Calculated properties

At the HSE06 level, orthorhombic Y-Zr-Ir-Al compound YZrIr2Al [F222] shows a theoretical band gap of 0.00 eV.
According to r2SCAN, orthorhombic Ni-Zn-Ga compound NiZnGa [Imma] has an a-axis length of 5.167 Å, a cell parameter along the b axis of 5.864 Å, a lattice parameter c of 5.842 Å, a mass density of 7.272 g cm⁻³ and a mean distance to the closest neighbouring atom of 2.439 Å.